Task: estimate the detailed balance with unit sticking on r²SCAN+rVV10//rev-vdW-DF2 result for Mo((CH3)3CN)2(N(CH3)2)2 adsorbed on Mo(111) (remark: the same calculation in rev-vdW-DF2 missed its lab check on binding energies; some starts fell apart, so it may be short-lived).
Answer: lg(k_des/s⁻¹) at T = 200 °C -35.5, lg(k_des/s⁻¹) at T = 300 °C -25.1 and lg(k_des/s⁻¹) at T = 400 °C -17.8

Q: What does detailed balance with unit sticking on optB88-vdW//rev-vdW-DF2 give for Ru(10-11) with adsorbed RuO2 (remark: the same calculation in rev-vdW-DF2 missed its lab check on binding energies)?
A: The lg(k_des/s⁻¹) at T = 200 °C is -46.4, the lg(k_des/s⁻¹) at T = 300 °C is -35.1 and the lg(k_des/s⁻¹) at T = 400 °C is -27.3.

Q: What does detailed balance with unit sticking on rev-vdW-DF2 give for Cu(111) with adsorbed SiI3CH3 (remark: this method missed its lab check on binding energies)?
A: The lg(k_des/s⁻¹) at T = 200 °C is 8.3, the lg(k_des/s⁻¹) at T = 300 °C is 9.7 and the lg(k_des/s⁻¹) at T = 400 °C is 10.7.

Q: What does detailed balance with unit sticking on r²SCAN+rVV10//rev-vdW-DF2 give for CH3 adsorbed on Al-terminated θ-CuAl2(001) (remark: the same calculation in rev-vdW-DF2 missed its lab check on binding energies)?
A: The lg(k_des/s⁻¹) at T = 200 °C is -5.8, the lg(k_des/s⁻¹) at T = 300 °C is -2.1 and the lg(k_des/s⁻¹) at T = 400 °C is 0.4.

Task: estimate the detailed balance with unit sticking on rev-vdW-DF2 result for cyclo[C(CH3)CH2CH2CH2CH] adsorbed on Pt(111) (remark: this method missed its lab check on binding energies).
Answer: lg(k_des/s⁻¹) at T = 200 °C 2.0, lg(k_des/s⁻¹) at T = 300 °C 4.8 and lg(k_des/s⁻¹) at T = 400 °C 6.8

Q: What does detailed balance with unit sticking on RPBE//rev-vdW-DF2 give for WH2Cp2 adsorbed on W(110) (remark: the same calculation in rev-vdW-DF2 missed its lab check on binding energies; some starts fell apart, so it may be short-lived)?
A: The lg(k_des/s⁻¹) at T = 200 °C is -12.7, the lg(k_des/s⁻¹) at T = 300 °C is -7.4 and the lg(k_des/s⁻¹) at T = 400 °C is -3.7.

Task: estimate the detailed balance with unit sticking on r²SCAN+rVV10//rev-vdW-DF2 result for SiH3N(CH3)2 adsorbed on the Si-terminated C54 TiSi2(111) surface (remark: the same calculation in rev-vdW-DF2 missed its lab check on binding energies; some starts fell apart, so it may be short-lived).
Answer: lg(k_des/s⁻¹) at T = 200 °C 6.8, lg(k_des/s⁻¹) at T = 300 °C 8.8 and lg(k_des/s⁻¹) at T = 400 °C 10.1

Task: estimate the detailed balance with unit sticking on optB88-vdW//rev-vdW-DF2 result for C2H6 adsorbed on N-terminated ε-TaN(10-11) (remark: the same calculation in rev-vdW-DF2 missed its lab check on binding energies).
Answer: lg(k_des/s⁻¹) at T = 200 °C 9.2, lg(k_des/s⁻¹) at T = 300 °C 10.2 and lg(k_des/s⁻¹) at T = 400 °C 10.8

Q: What does detailed balance with unit sticking on optB88-vdW//rev-vdW-DF2 give for C2H2 on tetragonal MoSi2(112) with Si termination (remark: the same calculation in rev-vdW-DF2 missed its lab check on binding energies)?
A: The lg(k_des/s⁻¹) at T = 200 °C is -5.8, the lg(k_des/s⁻¹) at T = 300 °C is -1.8 and the lg(k_des/s⁻¹) at T = 400 °C is 1.1.

Task: estimate the detailed balance with unit sticking on rev-vdW-DF2 result for SiH3CH3 on the Ni/Si-terminated NiSi(010) surface (b < a < c setting) (remark: this method missed its lab check on binding energies).
Answer: lg(k_des/s⁻¹) at T = 200 °C 7.5, lg(k_des/s⁻¹) at T = 300 °C 9.0 and lg(k_des/s⁻¹) at T = 400 °C 10.1

Task: estimate the detailed balance with unit sticking on rev-vdW-DF2 result for CH3CN on the mixed aluminum/nickel-terminated NiAl (110) surface (remark: this method missed its lab check on binding energies).
Answer: lg(k_des/s⁻¹) at T = 200 °C 5.4, lg(k_des/s⁻¹) at T = 300 °C 7.4 and lg(k_des/s⁻¹) at T = 400 °C 8.7

Q: What does detailed balance with unit sticking on rev-vdW-DF2 give for AlH(CH3)Cl on the mixed aluminum/cobalt-terminated CoAl (110) surface (remark: this method missed its lab check on binding energies; some starts fell apart, so it may be short-lived)?
A: The lg(k_des/s⁻¹) at T = 200 °C is -11.1, the lg(k_des/s⁻¹) at T = 300 °C is -6.2 and the lg(k_des/s⁻¹) at T = 400 °C is -2.8.

Q: What does detailed balance with unit sticking on RPBE//rev-vdW-DF2 give for AlCpI2 adsorbed on Al/Sc-terminated Al3Sc(111) (remark: the same calculation in rev-vdW-DF2 missed its lab check on binding energies)?
A: The lg(k_des/s⁻¹) at T = 200 °C is 8.5, the lg(k_des/s⁻¹) at T = 300 °C is 10.0 and the lg(k_des/s⁻¹) at T = 400 °C is 11.0.

Q: What does detailed balance with unit sticking on r²SCAN+rVV10//rev-vdW-DF2 give for Al(Me-amd)(CH3)2 adsorbed on Co(0001) (Me-amd: N,N'-dimethylacetamidinate) (remark: the same calculation in rev-vdW-DF2 missed its lab check on binding energies)?
A: The lg(k_des/s⁻¹) at T = 200 °C is 1.3, the lg(k_des/s⁻¹) at T = 300 °C is 4.7 and the lg(k_des/s⁻¹) at T = 400 °C is 7.0.

Q: What does detailed balance with unit sticking on RPBE//rev-vdW-DF2 give for AlH2Cp adsorbed on Al-terminated γ-TiAl(110) (remark: the same calculation in rev-vdW-DF2 missed its lab check on binding energies; a bond is so stretched that an adsorbate may be little more than its pieces; some starts fell apart, so it may be short-lived)?
A: The lg(k_des/s⁻¹) at T = 200 °C is 4.3, the lg(k_des/s⁻¹) at T = 300 °C is 6.6 and the lg(k_des/s⁻¹) at T = 400 °C is 8.2.

Task: estimate the detailed balance with unit sticking on RPBE//rev-vdW-DF2 result for CH3CCC(CH3)O adsorbate on Ru/Si-terminated RuSi(110) in the CsCl structure (remark: the same calculation in rev-vdW-DF2 missed its lab check on binding energies).
Answer: lg(k_des/s⁻¹) at T = 200 °C 9.3, lg(k_des/s⁻¹) at T = 300 °C 11.2 and lg(k_des/s⁻¹) at T = 400 °C 12.5

Task: estimate the detailed balance with unit sticking on optB88-vdW//rev-vdW-DF2 result for CH3NH2 adsorbed on Si-terminated MnP-type RhSi(011) (axes b < a < c) (remark: the same calculation in rev-vdW-DF2 missed its lab check on binding energies).
Answer: lg(k_des/s⁻¹) at T = 200 °C 2.3, lg(k_des/s⁻¹) at T = 300 °C 4.7 and lg(k_des/s⁻¹) at T = 400 °C 6.4

Q: What does detailed balance with unit sticking on rev-vdW-DF2 give for N2H4 on the mixed nitrogen/titanium-terminated TiN (100) surface (remark: this method missed its lab check on binding energies)?
A: The lg(k_des/s⁻¹) at T = 200 °C is 6.3, the lg(k_des/s⁻¹) at T = 300 °C is 8.1 and the lg(k_des/s⁻¹) at T = 400 °C is 9.3.

Q: What does detailed balance with unit sticking on r²SCAN+rVV10//rev-vdW-DF2 give for CH3NHCHCH2 adsorbed on Rh(111) (remark: the same calculation in rev-vdW-DF2 missed its lab check on binding energies; the slab's lower magnetic state isn't used)?
A: The lg(k_des/s⁻¹) at T = 200 °C is -5.6, the lg(k_des/s⁻¹) at T = 300 °C is -1.5 and the lg(k_des/s⁻¹) at T = 400 °C is 1.4.

Task: estimate the detailed balance with unit sticking on rev-vdW-DF2 result for IrH(PF3)4 on the mixed aluminum/iridium-terminated IrAl (110) surface (remark: this method missed its lab check on binding energies).
Answer: lg(k_des/s⁻¹) at T = 200 °C 12.3, lg(k_des/s⁻¹) at T = 300 °C 13.1 and lg(k_des/s⁻¹) at T = 400 °C 13.7